DFT results

With r²SCAN+SOC, we obtain for MgIrRhAl(110) (F4̄3m) (6.4 Å film) a work function of 4.50 eV.